{"formula": "reaction 2 MoOF4(g) + 3/4 Si2H6(g) → Mo(s) + MoO2F2(g) + 3/2 SiF4(g) + 9/4 H2(g)", "xc": "rev-vdW-DF2", "remark": "this method missed its lab check, putting depositions too far uphill", "electronic energy of reaction [eV]": -5.73, "ΔG at 200 °C with each gas at 1 bar [eV]": -6.73, "ΔG at 300 °C with each gas at 1 bar [eV]": -6.92, "ΔG at 400 °C with each gas at 1 bar [eV]": -7.12}
{"formula": "the reaction Ru(dmbd)(CO)3(g) + 17/2 O2(g) → Ru(s) + 6 CO2(g) + 3 CO(g) + 5 H2O(g)", "case": "dmbd: 2,3-dimethylbutadiene", "xc": "rev-vdW-DF2", "remark": "this method missed its lab check, putting depositions too far uphill", "electronic energy of reaction [eV]": -32.28, "ΔG at 200 °C with each gas at 1 bar [eV]": -35.12, "ΔG at 300 °C with each gas at 1 bar [eV]": -35.72, "ΔG at 400 °C with each gas at 1 bar [eV]": -36.31}